First-principles data

Crystal & Space group & Method & Result \\
\hline
Mg3InBi & Cmcm & r2SCAN+rVV10 & D(E$_{F}$) with spin-orbit interaction 0.31 per eV per atom \\
ZrPdAuAl & P6$_{3}$mc & DFT (r2SCAN) & D(E$_{F}$) with spin-orbit interaction 0.62 per eV per atom \\
Th$_{5}$GeS$_{4}$ & Immm & DFT (r2SCAN) & D(E$_{F}$) with spin-orbit interaction 0.58 per eV per atom \\
Ca$_{5}$Ag$_{2}$Au$_{2}$ & Cmce & DFT (r2SCAN) & D(E$_{F}$) with spin-orbit interaction 0.53 per eV per atom \\
Ir$_{2}$Si & Pnma & DFT (r2SCAN) & D(E$_{F}$) with spin-orbit interaction 0.46 per eV per atom; E$_{coh}$ (SOC) 6.27 eV per atom \\
PdAg$_{2}$Sn$_{4}$ & C2/m & DFT (r2SCAN) & D(E$_{F}$) with spin-orbit interaction 0.36 per eV per atom \\
Ti$_{6}$TaNb$_{2}$ & Ibam & DFT (r2SCAN) & D(E$_{F}$) with spin-orbit interaction 0.98 per eV per atom; E$_{coh}$ (SOC) 5.28 eV per atom \\
FeRhIr$_{2}$ & Pmm2 & DFT (r2SCAN) & D(E$_{F}$) with spin-orbit interaction 0.93 per eV per atom; E$_{coh}$ (SOC) 5.74 eV per atom \\
Ti$_{2}$Ta$_{4}$W$_{3}$ & P$\bar{3}$m1 & DFT (r2SCAN) & D(E$_{F}$) with spin-orbit interaction 0.90 per eV per atom; E$_{coh}$ (SOC) 6.93 eV per atom \\
YPd3AuB & P6/mmm & DFT (r2SCAN) & D(E$_{F}$) with spin-orbit interaction 0.37 per eV per atom \\
Ti$_{10}$Sn$_{3}$Bi$_{3}$ & P$\bar{6}$2m & DFT (r2SCAN) & D(E$_{F}$) with spin-orbit interaction 0.60 per eV per atom \\
Ti$_{5}$GaTe$_{2}$ & I4/mcm & DFT (r2SCAN) & D(E$_{F}$) with spin-orbit interaction 0.85 per eV per atom \\
Y$_{17}$Mg$_{11}$Pt$_{8}$ & Pmmm & DFT (r2SCAN) & D(E$_{F}$) with spin-orbit interaction 0.70 per eV per atom; E$_{coh}$ (SOC) 4.29 eV per atom \\
Ce4ThN5 & I4/m & DFT (r2SCAN) & D(E$_{F}$) with spin-orbit interaction 0.74 per eV per atom \\
La$_{2}$Pt$_{3}$CuGe$_{4}$ & P$\bar{4}$m2 & DFT (r2SCAN) & D(E$_{F}$) with spin-orbit interaction 0.45 per eV per atom \\
Au6GaSn & R-3 & DFT (r2SCAN) & D(E$_{F}$) with spin-orbit interaction 0.22 per eV per atom \\
Hf$_{3}$IrCu$_{2}$Al$_{3}$ & P$\bar{6}$2m & DFT (r2SCAN) & D(E$_{F}$) with spin-orbit interaction 0.61 per eV per atom; E$_{coh}$ (SOC) 5.42 eV per atom \\
La$_{3}$RuSb & Pnma & r2SCAN+rVV10 & D(E$_{F}$) with spin-orbit interaction 0.62 per eV per atom \\
Li2MgTl & Fm-3m & DFT (r2SCAN) & D(E$_{F}$) with spin-orbit interaction 0.30 per eV per atom \\
LaScAg$_{2}$Sn$_{2}$ & P3m1 & DFT (r2SCAN) & D(E$_{F}$) with spin-orbit interaction 0.18 per eV per atom \\
ScPd3Au3 & R-3 & DFT (r2SCAN) & D(E$_{F}$) with spin-orbit interaction 0.48 per eV per atom \\
PtAu$_{2}$Sb$_{6}$ & P$\bar{3}$1m & r2SCAN+rVV10 & D(E$_{F}$) with spin-orbit interaction 0.38 per eV per atom \\
W$_{8}$Mo$_{2}$Fe & C2/m & DFT (r2SCAN) & D(E$_{F}$) with spin-orbit interaction 0.39 per eV per atom \\
YCo$_{2}$Sn$_{2}$ & P2$_{1}$/m & DFT (r2SCAN) & D(E$_{F}$) with spin-orbit interaction 0.63 per eV per atom \\